DFT results

Crystal  Symmetry  lab value  Functional  Mass per unit volume [g/cm³]  Nearest-neighbor distance averaged over all atoms [Å]  Cell parameter a [Å]  Unit-cell parameter c [Å]  Average distance from the Se site to its 3 nearest neighbors [Å]
1T-tin diselenide  P-3m1, trigonal  density 6.01 g/cm³ (trigonal), a = 3.81, c = 6.14 Å (single crystal)  PBE+D3(BJ)  6.003  2.733  3.846  5.974  2.733